Calculated properties

Ge(100)-(2×1), with one OH and one H on each dimer, and every OH on the same side of the row, reaction O-H* + MgCp2 → O-Mg(C5H5)* + CpH (first ligand exchange), 1.28 nm² cell by RPBE//r2SCAN+rVV10 (remark: r2SCAN+rVV10 missed its lab check on barriers; a higher saddle may lie on the way) -> activation barrier relative to the adsorbed state -0.02 eV, saddle-point energy relative to the separated reactants 0.73 eV, reverse activation barrier measured from the adsorbed final state 0.44 eV, overall kinetic barrier for reaction and desorption (largest cumulative climb between any state and a later one) 0.75 eV
α-cristobalite SiO2(101) with 4.9 single silanols per nm², reaction Sn-O-H* + Sn(NMe2)4 → Sn-O-Sn(NMe2)3* + HNMe2 (next cycle's ligand exchange; following O-H* + SnCl4 → O-SnCl3* + HCl and then O-SnCl3* + H2O → O-SnCl2(OH)* + HCl and then O-SnCl2(OH)* + H2O → O-SnCl(OH)2* + HCl and then O-SnCl(OH)2* + H2O → O-Sn(OH)3* + HCl; the grafted Sn is bonded to one O and one OH of the surface), 1.63 nm² cell by rev-vdW-DF2//r2SCAN+rVV10 (remark: r2SCAN+rVV10 missed its lab check on barriers; a barrierless path may exist; the starting surface has a lower form) -> energy barrier relative to the adsorbed reactants 0.19 eV, relative energy of the TS (separated reactants = 0) -1.68 eV, E(TS) − E(adsorbed products) 0.82 eV, overall kinetic barrier (largest E_later − E_earlier over all pairs of states, counting desorption) 1.30 eV
Si(110), with one F on each top Si atom, etch step (*Si)(*SiF)2SiF + HCl(g) → (*Si)(*SiF)SiClF + *SiHF (HCl breaking the Si-Si chain bond), 1.25 nm² cell by RPBE//r2SCAN+rVV10 (remark: r2SCAN+rVV10 missed its lab check on barriers) -> activation barrier relative to the adsorbed reactants 1.98 eV, relative TS energy (separated reactants = 0) 2.12 eV, backward activation energy E_a,b 1.15 eV, overall energy barrier (largest rise from any state to a later one) 2.12 eV
(10-10)-oriented β-Si3N4 covered by NH2 and NH species at respective areal densities of 4.5 and 4.5 per nm², etch step (*N)SiF3 + H2O(g) → *NH + SiF3(OH)(g) (H2O breaking the last Si-N back bond; once the site has reacted with 2 HF; the site also has a dative bond to *NH2), periodic slab with a lateral area of 1.32 nm² by HSE06-D3(BJ)//r2SCAN+rVV10 with a ωB97M-V cluster correction (remark: r2SCAN+rVV10 missed its lab check on barriers; a higher saddle may lie on the way) -> activation barrier relative to the adsorbed reactants 0.91 eV, relative TS energy (separated reactants = 0) 0.29 eV